DFT results

At the r2SCAN level, orthorhombic In2CrNpO8 (Cmmm) shows a closest Cr–O contact distance of 1.85 Å, a closest Np–O contact distance of 2.02 Å and a closest In–O contact distance of 2.13 Å.
According to r2SCAN, hexagonal La3CuSiS7 (P6_3) has an elastic stiffness C11 of 116 GPa, an elastic stiffness C12 of 39.5 GPa, an elastic stiffness C13 of 45.9 GPa, an elastic stiffness C33 of 102 GPa and an elastic stiffness C44 of 34.9 GPa.
According to r2SCAN, ZrFeAl (Imma) has an average Bader volume per Zr atom of 15.8 Å^3, an average Bader volume per Fe atom of 18.8 Å^3 and an average Bader volume per Al atom of 14.0 Å^3.
At the r²SCAN+rVV10 level, triclinic C9H7N3OS (P-1) shows an elastic stiffness C11 of 38.8 GPa, an elastic stiffness C12 of 6.0 GPa, an elastic stiffness C13 of 5.8 GPa, an elastic stiffness C22 of 15.5 GPa, an elastic stiffness C23 of 14.6 GPa and an elastic stiffness C33 of 27.5 GPa.
According to r2SCAN, Sr2Sc2Ge2O (I4/mmm) has a N(EF) of 0.045 per eV per atom.
According to r2SCAN, tetragonal CrPdAu2 (P4/mmm) has a closest Cr–Au contact distance of 2.83 Å and a closest Pd–Au contact distance of 2.83 Å.
At the r²SCAN shifted to the HSE06 gap + spin-orbit coupling level, orthorhombic Sr3CaTe4 (Cmmm) shows a calculated onset–gap separation (E_onset − E_gap) of 0.83 eV, a direct-transition absorption onset at α = 10 × 10⁴ cm⁻¹ of 3.31 eV, a direct absorption coefficient at 589 nm of 0.00 per μm and a theoretical maximum power conversion efficiency of a 0.5 μm thick solar cell from direct absorption of 3.8 %.
According to r2SCAN, orthorhombic V6CrRu5 (Immm) (remark: metallic, and in good metals electrons carry most of the heat) has a ratio of bulk modulus to shear modulus of 2.01, a speed of sound (longitudinal) of 6.46 km s⁻¹, a transverse acoustic velocity of 3.53 km s⁻¹, a Debye sound velocity vD of 3.94 km s⁻¹, a ΘD of 495 K and a κ_min of 1.3 W m⁻¹ K⁻¹.